DFT results

low-density non-crystalline InGaZnO₄ (mass density 5.24 g/cm³), In atom (neighbours O at 2.16, 2.21, 2.30, 2.30 and 2.46 Å; nearest metal Zn at 3.11 Å; 2.21 Å from the defect) with the most spin in its sphere at an O vacancy (charge +1; the missing O was bonded to 1 In and 2 Zn; nearest metals Zn at 2.1 Å, Zn at 2.2 Å, In at 2.2 Å, Zn at 3.5 Å and In at 5.0 Å); HSE06 on r2SCAN geometries (remark: a learned potential made the glass; this form is never the stable one in HSE06); spin-up minus spin-down s-electron count in the atomic PAW sphere: 0.151 electrons; p spin population ρp inside the atom's PAW sphere: 0.056 electrons; nd↑ − nd↓ in the atom's PAW sphere: 0.006 electrons
clean Cu(111), reaction Ti(NMe2)4 → Ti(NMe2)3* + NMe2* (dissociative adsorption), 0.88 nm² cell; transition-state theory on rev-vdW-DF2//r2SCAN+rVV10 (remark: r2SCAN+rVV10 missed its lab check on barriers; crowded by its periodic images); log10 of the rate coefficient in s⁻¹ for crossing the barrier out of the adsorbed state at 100 °C: 3.6; log10 of the rate coefficient in s⁻¹ for crossing the barrier out of the adsorbed state at 200 °C: 5.5; log10 of the rate coefficient in s⁻¹ for crossing the barrier out of the adsorbed state at 300 °C: 6.7; log10 of the rate coefficient in s⁻¹ for crossing the barrier out of the adsorbed state at 400 °C: 7.6
reaction Mo((CH3)3CN)2(N(CH3)2)N* + H* → Mo((CH3)3CN)2N* + HN(CH3)2* on Mo/N-terminated β-Mo2N(001); harmonic transition-state theory on rev-vdW-DF2 (remark: this method missed its lab check on barriers; the program warned about an electronic state); log10 of the forward rate constant in s⁻¹ at 200 °C, per site at unit coverages: -3.5; log10 of the forward rate constant in s⁻¹ at 300 °C, per site at unit coverages: -0.5; log10 of the forward rate constant in s⁻¹ at 400 °C, per site at unit coverages: 1.5; common logarithm of the rate constant of the back reaction in s⁻¹ per site, at 300 °C and unit coverages: 4.4
hydroxylated m-HfO₂(-111) surface (OH coverage: 2.3 nm⁻² terminal, 2.3 nm⁻² bridging), gain peak (mostly the bend of OH bonded to two Hf and Mo; the higher in wavenumber of 2 such) in the infrared difference spectrum (after less before, reacting groups only, field normal to the surface, 20 cm-1 line width) of the step Mo(CO)6 → Mo(CO)5* + CO, 1.3 nm² cell; r2SCAN+rVV10 (remark: such values missed their lab check in r2SCAN+rVV10; the product may have lower forms); harmonic frequency: 1249 cm⁻¹
AlN(0001) slab in which three of every four top aluminum atoms carry NH₂ and the fourth carries NH₃, reaction MoO2Br2 → MoO2Br2* (in which the surface's N-H bond parts), 1.00 nm² cell, gas at 10 Pa; transition-state theory on r2SCAN+rVV10 (remark: this method missed its lab check on sticking probabilities; includes a surface proton's move; the polar slab has an unscreened field; the product can fall back, so it assumes a further step that takes 1 s; with estimated vibrations); log10 of the site-normalised net rate (s⁻¹) at 150 °C, parallel reactions not considered: -5.4; log10 of the site-normalised net rate (s⁻¹) at 250 °C, parallel reactions not considered: -7.1; log10 of the site-normalised net rate (s⁻¹) at 350 °C, parallel reactions not considered: -8.3; log10 of the site-normalised net rate (s⁻¹) at 450 °C, parallel reactions not considered: -9.2
one Mg atom replacing one Al atom 1.1 Å under the Al-terminated (110) face of Al₃Ta; RPBE on rescaled rev-vdW-DF2 geometries (remark: the same calculation in rev-vdW-DF2 missed its lab check on pure metals); E_sub (Mg replacing Al, solid Mg and Al as references): 0.89 eV; segregation energy relative to the equivalent site 4.0 Å below the surface (negative if this site is favored): -0.06 eV
gaseous Al(CH3CH(CH2)CH3)2(dmap), 10 Pa in 100 Pa of N2, dmap: 1-dimethylamino-2-propoxide; unimolecular rate theory on CCSD(T)//PBE0-D3(BJ) (remark: the same calculation in ωB97M-V missed its lab check on main-group rates); log10 of the total rate of unimolecular breakdown in one step, in s⁻¹, at 100 °C: -12.4; log10 of the total rate of unimolecular breakdown in one step, in s⁻¹, at 200 °C: -7.0; log10 of the total rate of unimolecular breakdown in one step, in s⁻¹, at 300 °C: -3.5; log10 of the total rate of unimolecular breakdown in one step, in s⁻¹, at 400 °C: -1.0; temperature at which the overall one-step unimolecular dissociation rate reaches 0.01 s⁻¹: 355 °C
SiC [P6₃mc, No. 186], (0001) SF with the Zhdanov sequence (4,3), 6H polytype, Zhdanov numbers counted towards the Si face; HSE06 on r2SCAN geometries (remark: not checked against measurements); planar fault energy: 2.1 mJ/m²
the aqueous oxidation of the Si-C bond of Si(OSiH3)3-CH3 (a cluster model of a low-k organosilicate) by H2O2, 3 further explicit waters, etchant at 1 mol/L, multistep oxidation; LC-ωPBE-D3(BJ)/SMD//B3LYP-D4 (remark: this method missed its lab check; in ωB97M-V/SMD it lies below a neighboring minimum, so is no barrier from that side); G_rel of the 1st TS (Si–O formation with 2-fold H transfer, 25 °C, separated reactants as reference): 105.2 kJ/mol
amorphous Ga-Zn oxide (Ga:Zn = 1:1), Zn atom (bonded to 4 O; 3.25 Å from the defect) at interstitial H (charge +1; as a hydroxyl; nearest metals Zn at 2.3 Å, Zn at 2.4 Å, Zn at 2.5 Å, Zn at 2.8 Å and Zn at 3.2 Å); HSE06 on r2SCAN geometries (remark: such values missed their lab check; a learned potential made the glass); ⁶⁷Zn quadrupole coupling constant (C_Q): -16.0 MHz
free-standing (111) slab of polar orthorhombic (Pca21) Hf₀.₅Zr₀.₅O₂ with 2 cation layers, polar axis c, Hf and Zr in alternate planes, in-plane lattice relaxed, with areas as cut, bare, faces named by its polarization as cut; r2SCAN+rVV10 (remark: not checked against measurements; the film left that phase as it relaxed, and what it became depends on the search); avg. bond length (cation layer no. 1 from the +P surface): 2.144 Å; avg. bond length (cation layer no. 2 from the +P surface): 2.131 Å
an O vacancy near the interface of amorphous SiO2 on amorphous InGaZnO4, 3.0 Å into the amorphous SiO2 from interface 2, at a site bonded to 2 Si; HSE06 (remark: one site in one model; a metastable level; this method missed its lab check; includes rebonding); total mass-weighted displacement, +1/0: 15.6 amu^½ Å
non-crystalline In–Ga–Zn oxide with [In]:[Ga]:[Zn] = 5:1:6, Ga atom (neighbours O at 1.81, 1.84 and 1.85 Å; nearest metal In at 2.83 Å; 1.6 Å from the defect) at an O vacancy (charge +1; the missing O was bonded to 2 In and 1 Ga; nearest metals Ga at 1.6 Å, In at 2.0 Å, Zn at 3.2 Å, Zn at 3.3 Å and In at 3.3 Å); HSE06 on r2SCAN geometries (remark: a learned potential made the glass; this form is never the stable one in HSE06); spin-up minus spin-down s-electron count in the atomic PAW sphere: 0.038 electrons; p spin population ρp inside the atom's PAW sphere: 0.083 electrons; nd↑ − nd↓ in the atom's PAW sphere: 0.018 electrons
gaseous ZrF4(C2H4), name: (ethylene)tetrafluorozirconium; B2GP-PLYP-D3(BJ)//ωB97X-D3(BJ) (remark: not checked against measurements); vertical ionization energy: 11.66 eV; adiabatic ionization energy (cation is a weakly bound complex of fragments): 10.18 eV; adiabatic electron affinity: 1.15 eV; anion vertical detachment energy: 2.59 eV
clean Ru(0001), C atom (in C2H6N; bonded to 3 H and N; one of 2 alike) of reacted Sn(NMe2)4 (split into C6H18N3Sn (on Ru) and C2H6N (on Ru)), coverage 0.99 per nm²; PBEsol ΔSCF on r2SCAN+rVV10 geometries (remark: not checked against measurements; other products may be lower); ΔBE(C 1s) relative to C bound to 3 H and N in TDMASn vapor after adding the pre-adsorption work function φ: -0.63 eV
amorphous Al2O3 with 7.2 OH per nm², tetrakis(dimethylamido)zirconium adsorbed, 1.11 nm² cell; ωB97M-V//r2SCAN+rVV10 (remark: not checked against measurements; crowded by its periodic images; includes a surface proton's move; one patch of a glass that a learned potential made; the slab has a lower form); E_ads of the molecule (negative = bound): -2.41 eV